crystal & symmetry & lab value & functional & result \\
\hline
Zn$_5$Al$_{18}$O$_{32}$ & R3m & - & HSE06 & theoretical energy gap 5.5 eV \\
CaMgMo$_6$Se$_8$ & P$\bar{1}$ & - & HSE06 & theoretical energy gap 1.8 eV \\
MnPdHg & Cc & - & r2SCAN & theoretical energy gap 0.0 eV \\
Pt3Te5Se & P31m & - & r2SCAN+rVV10 & incompressibility 59 GPa \\
wakefieldite (yttrium vanadate) & - & Young's modulus 133 GPa & r2SCAN+rVV10 & shear elastic modulus 53 GPa; Young's modulus E 142 GPa \\
MgZrNi$_3$ZnSb$_3$ & Cm & - & r2SCAN+rVV10 & incompressibility 114 GPa \\
garnet-type Ca$_3$Lu$_2$Ge$_3$O$_{12}$ & - & - & r2SCAN & formation energy from the elements -2.9 eV atom⁻¹ \\
ordered Rb$_2$Ba$_{0.5}$Ca$_{0.5}$H$_4$ & Pmna & - & r2SCAN & formation energy from the elements -0.4 eV atom⁻¹ \\